Simulation summary

With PBE+D3(BJ), we obtain for hexagonal ordered In0.5Ga0.5Te in P-6m2 a formation energy from the elements of -0.3 eV atom⁻¹.
With r2SCAN, we obtain for orthorhombic HfSi2O6 in C222 (remark: doubtful: it includes the strain energy of another functional's geometry) a formation energy from the elements of -3.2 eV atom⁻¹.
Calculations on cubic manganese tin carbide (Mn3SnC) in Pm-3m with PBEsol yield a formation energy from the elements of -0.1 eV atom⁻¹.
Calculations on rhombohedral barium aluminum hafnium oxide (BaAl2HfO6) in R32 with PBE yield a formation energy from the elements of -2.8 eV atom⁻¹.
Calculations on cubic Nb2CN in Fd-3m with vdW-DF (remark: doubtful: it includes the strain energy of another functional's geometry) yield a formation energy from the elements of -0.9 eV atom⁻¹.
Calculations on TaSbO5 in Amm2 with PBEsol yield a formation energy from the elements of -2.1 eV atom⁻¹.
Calculations on tetragonal Cu6InSn intermetallic in P4/mmm with SevenNet-l3i5 (machine-learned potential) yield a formation energy from the elements of 0.0 eV atom⁻¹.
With PET-OMat-S+D3(BJ) (machine-learned potential), we obtain for cubic titanium platinum silicide (TiPtSi) in F-43m a formation energy from the elements of -0.9 eV atom⁻¹.
Calculations on In7N2P3As2 in Imm2 with PET-OMat-S (machine-learned potential) yield a formation energy from the elements of 0.0 eV atom⁻¹.
Calculations on a sheet of BiSb3Se6 with optB88-vdW yield a formation energy from the elements of -0.2 eV atom⁻¹.
With PBEsol, we obtain for KCsClI in P4/mmm a formation energy from the elements of -1.8 eV atom⁻¹.
With optB88-vdW, we obtain for hexagonal Ni2In in P63/mmc (remark: doubtful: it includes the strain energy of another functional's geometry) a formation energy from the elements of 0.0 eV atom⁻¹.
With LDA, we obtain for hexagonal niobium rhenium molybdenum sulfide (NbReMo2S8) in P-6m2 (remark: doubtful: it includes the strain energy of another functional's geometry) a formation energy from the elements of -0.9 eV atom⁻¹.
With r2SCAN, we obtain for orthorhombic TiCoIr intermetallic in Imma (remark: doubtful: it includes the strain energy of another functional's geometry) a formation energy from the elements of -0.4 eV atom⁻¹.
Calculations on rhombohedral GaBNSb in R3m with rev-vdW-DF2 yield a formation energy from the elements of 0.0 eV atom⁻¹.
With PBE, we obtain for a two-dimensional (2D) nanosheet of ZrSSe a formation energy from the elements of -1.5 eV atom⁻¹.